Simulation summary

r2SCAN+rVV10 run on amorphous silicon aluminum oxynitride (Si0.8Al0.2O0.271N1.086) (remark: a learned potential made the glass) finished: harmonic specific heat at 100 K = 0.177 kJ/(kg K), harmonic specific heat at 150 K = 0.331 kJ/(kg K), harmonic specific heat at 200 K = 0.474 kJ/(kg K), harmonic specific heat at 250 K = 0.599 kJ/(kg K), harmonic specific heat at room temperature = 0.704 kJ/(kg K), harmonic specific heat at 400 K = 0.862 kJ/(kg K)
r2SCAN run on amorphous Ca–Al (55 at.% Ca and 45 at.% Al) (remark: a learned potential made the glass) finished: harmonic specific heat at 500 K = 0.714 kJ/(kg K), harmonic specific heat at 600 K = 0.719 kJ/(kg K)
r2SCAN+rVV10 run on amorphous Ge–Se–S (33 at.% Ge, 37 at.% Se and 30 at.% S) (remark: a learned potential made the glass) finished: harmonic specific heat at 500 K = 0.384 kJ/(kg K), harmonic specific heat at 600 K = 0.388 kJ/(kg K)
r2SCAN+rVV10 run on amorphous hafnium lanthanum strontium oxynitride (Hf0.59La0.32Sr0.09O1.065N0.457) (remark: a learned potential made the glass) finished: harmonic specific heat at 100 K = 0.133 kJ/(kg K), harmonic specific heat at 150 K = 0.188 kJ/(kg K), harmonic specific heat at 200 K = 0.228 kJ/(kg K), harmonic specific heat at 250 K = 0.256 kJ/(kg K), harmonic specific heat at room temperature = 0.277 kJ/(kg K), harmonic specific heat at 400 K = 0.303 kJ/(kg K)
r2SCAN+rVV10 run on amorphous zirconium lanthanum oxynitride (Zr0.54La0.46O1.493N0.185) (remark: a learned potential made the glass) finished: harmonic specific heat at 100 K = 0.173 kJ/(kg K), harmonic specific heat at 150 K = 0.255 kJ/(kg K), harmonic specific heat at 200 K = 0.314 kJ/(kg K), harmonic specific heat at 250 K = 0.355 kJ/(kg K), harmonic specific heat at room temperature = 0.384 kJ/(kg K), harmonic specific heat at 400 K = 0.419 kJ/(kg K)
r2SCAN+rVV10 run on amorphous As10Se90 (remark: a learned potential made the glass) finished: harmonic specific heat at 100 K = 0.230 kJ/(kg K), harmonic specific heat at 150 K = 0.269 kJ/(kg K), harmonic specific heat at 200 K = 0.287 kJ/(kg K), harmonic specific heat at 250 K = 0.297 kJ/(kg K), harmonic specific heat at room temperature = 0.303 kJ/(kg K), harmonic specific heat at 400 K = 0.309 kJ/(kg K)
r2SCAN+rVV10 run on amorphous In0.66Sn0.23Al0.11Ox (remark: a learned potential made the glass) finished: harmonic specific heat at 500 K = 0.445 kJ/(kg K), harmonic specific heat at 600 K = 0.459 kJ/(kg K)
r2SCAN+rVV10 run on amorphous In–As–Te–Se (14 at.% In, 5 at.% As, 9 at.% Te and 72 at.% Se) (remark: a learned potential made the glass) finished: harmonic specific heat at 500 K = 0.279 kJ/(kg K), harmonic specific heat at 600 K = 0.280 kJ/(kg K)
r2SCAN+rVV10 run on amorphous Si95Mg5 oxynitride with 16% N (remark: a learned potential made the glass; the cells have voids) finished: harmonic specific heat at 100 K = 0.240 kJ/(kg K), harmonic specific heat at 150 K = 0.393 kJ/(kg K), harmonic specific heat at 200 K = 0.524 kJ/(kg K), harmonic specific heat at 250 K = 0.635 kJ/(kg K), harmonic specific heat at room temperature = 0.730 kJ/(kg K), harmonic specific heat at 400 K = 0.874 kJ/(kg K)
r2SCAN run on amorphous Fe–W–B (73 at.% Fe, 5 at.% W and 22 at.% B) (remark: a learned potential made the glass) finished: harmonic specific heat at 500 K = 0.447 kJ/(kg K), harmonic specific heat at 600 K = 0.455 kJ/(kg K)
r2SCAN+rVV10 run on amorphous Al0.61Hf0.18Si0.14Zr0.07Ox (remark: a learned potential made the glass) finished: harmonic specific heat at 500 K = 0.656 kJ/(kg K), harmonic specific heat at 600 K = 0.688 kJ/(kg K)
r2SCAN+rVV10 run on amorphous Ta58Y37Hf5 oxide (remark: a learned potential made the glass) finished: harmonic specific heat at 100 K = 0.141 kJ/(kg K), harmonic specific heat at 150 K = 0.207 kJ/(kg K), harmonic specific heat at 200 K = 0.258 kJ/(kg K), harmonic specific heat at 250 K = 0.296 kJ/(kg K), harmonic specific heat at room temperature = 0.324 kJ/(kg K), harmonic specific heat at 400 K = 0.360 kJ/(kg K)